Crystal	Method	Remark	Result
O-transfer channel of the gas-phase RhCl(PF3)2 + N2O reaction leading to RhOCl(PF3)2 + N2	transition-state theory with Eckart tunneling on PW6B95-D3(BJ)//ωB97X-D3(BJ)	the same calculation in ωB97M-V missed its lab check on rates; spin-contaminated; a lower saddle may exist; needs a change of spin, so may be far slower; a far lower saddle may exist	singlet-channel log₁₀[k_∞(100 °C)/(cm³ molecule⁻¹ s⁻¹)] -32.6; singlet-channel log₁₀[k_∞(200 °C)/(cm³ molecule⁻¹ s⁻¹)] -28.4; singlet-channel log₁₀[k_∞(300 °C)/(cm³ molecule⁻¹ s⁻¹)] -25.6; singlet-channel log₁₀[k_∞(400 °C)/(cm³ molecule⁻¹ s⁻¹)] -23.6
HfI4 + CH3SH → Hf(CH3S)I3 + HI (gas-phase protonolysis)	transition-state theory with Eckart tunneling on PW6B95-D3(BJ)//ωB97X-D3(BJ)	the same calculation in ωB97M-V missed its lab check on rates	log10(k_∞/cm³ molecule⁻¹ s⁻¹) at 100 °C -21.8; log10(k_∞/cm³ molecule⁻¹ s⁻¹) at 200 °C -20.1; log10(k_∞/cm³ molecule⁻¹ s⁻¹) at 300 °C -18.9; log10(k_∞/cm³ molecule⁻¹ s⁻¹) at 400 °C -18.1
Pt(CH3)2(CO)2 + CH4 → PtH(CH3)3(CO)2 (gas phase, oxidative addition)	transition-state theory with Eckart tunneling on PW6B95-D3(BJ)//ωB97X-D3(BJ)	the same calculation in ωB97M-V missed its lab check on rates; may be far slower at low pressure	log10(k_∞/cm³ molecule⁻¹ s⁻¹) at 100 °C -47.2; log10(k_∞/cm³ molecule⁻¹ s⁻¹) at 200 °C -40.0; log10(k_∞/cm³ molecule⁻¹ s⁻¹) at 300 °C -35.2; log10(k_∞/cm³ molecule⁻¹ s⁻¹) at 400 °C -31.8
gas-phase abstraction Mo((CH3)3CN)2Cl2 + H → Mo((CH3)3CN)2Cl + HCl	transition-state theory with Eckart tunneling on ωB97M-V//ωB97X-D3(BJ)	not checked against measurements; overstated, as the saddle lies below the reactants	log10(k_∞/cm³ molecule⁻¹ s⁻¹) at 100 °C -9.6; log10(k_∞/cm³ molecule⁻¹ s⁻¹) at 200 °C -9.9; log10(k_∞/cm³ molecule⁻¹ s⁻¹) at 300 °C -10.0; log10(k_∞/cm³ molecule⁻¹ s⁻¹) at 400 °C -10.1